Formula, Symmetry, Case, Theory, Remark, Result
alpha-AlF3, R-3c, "interstitial Li, in the growth that favours it most, with chemical potentials relative to the elements of -1.27 eV for Li", r²SCAN with HSE06 band edges, a lower state may be missing; not checked against measurements, formation energy in the +1 charge state with the Fermi level at the valence band maximum -6.43 eV; defect formation energy at mid-gap -1.17 eV
cubic BAs, F-43m, "interstitial Na, in the growth that favours it most, with chemical potentials relative to the elements of -1.34 eV for Na", r²SCAN with HSE06 band edges + a hydrogenic model with r²SCAN's band mass, a lower state may be missing; not checked against measurements, formation energy in the 0 charge state with the Fermi level at the valence band maximum 6.20 eV
monoclinic hafnium(IV) oxide, P2_1/c, "substitutional barium impurity at the hafnium site (Ba_{Hf}), at the chemical-potential limit giving the lowest formation energy, Δμ(Ba) = -5.74 eV, Δμ(Hf) = -9.21 eV (elemental references)", r²SCAN with HSE06 band edges, not converged with the cell's size; not checked against measurements, formation energy in the +2 charge state with the Fermi level at the valence band maximum 5.48 eV; formation energy in the 0 charge state with the Fermi level at the valence band maximum 6.46 eV; formation energy in the -2 charge state with the Fermi level at the valence band maximum 8.87 eV; defect formation energy at mid-gap 3.19 eV
h-boron nitride, P6_3/mmc, "platinum interstitial defect (Pt_{i}), growth conditions chosen to minimise the dopant's formation energy, Pt chemical potential 0 eV referenced to the element", r²SCAN+rVV10 with HSE06 band edges, a lower state may be missing; an unsure finite-size correction; not checked against measurements, formation energy in the +2 charge state with the Fermi level at the valence band maximum 2.56 eV
4H-carborundum, -, "substitutional scandium impurity at the carbon site (Sc_{C}), Wyckoff 2b site with 4 Si neighbours, mean distance 1.88 Å, under the most favourable growth conditions, Δμ_Sc = -1.22 eV and Δμ_C = -0.06 eV relative to the elemental phases", r²SCAN with HSE06 band edges, not converged with the cell's size; an unsure finite-size correction; not checked against measurements, formation energy in the +5 charge state with the Fermi level at the valence band maximum 5.82 eV; formation energy in the +4 charge state with the Fermi level at the valence band maximum 5.34 eV; formation energy in the +3 charge state with the Fermi level at the valence band maximum 5.34 eV
ZnTe, F-43m, "Ag on Zn's site, in the growth that favours it most, with chemical potentials relative to the elements of -0.12 eV for Ag and -1.07 eV for Zn", r²SCAN+rVV10 with HSE06 band edges, not checked against measurements, formation energy in the 0 charge state with the Fermi level at the valence band maximum 0.90 eV; formation energy in the -1 charge state with the Fermi level at the valence band maximum 1.11 eV; defect formation energy at mid-gap -0.05 eV
2H-moly disulfide, P6_3/mmc, "substitutional vanadium impurity at the molybdenum site, at the chemical-potential limit giving the lowest formation energy, Δμ(V) = -3.09 eV, Δμ(Mo) = -2.86 eV (elemental references)", r²SCAN+rVV10 with HSE06 band edges, not checked against measurements, formation energy in the -1 charge state with the Fermi level at the valence band maximum 0.46 eV; defect formation energy at mid-gap -0.28 eV
ZrSiO4, I41/amd, "F on O's site, in the growth that favours it most, with chemical potentials relative to the elements of -4.46 eV for F and -4.53 eV for O", r²SCAN with HSE06 band edges + a polaron self-interaction correction, not checked against measurements, formation energy in the 0 charge state with the Fermi level at the valence band maximum 1.97 eV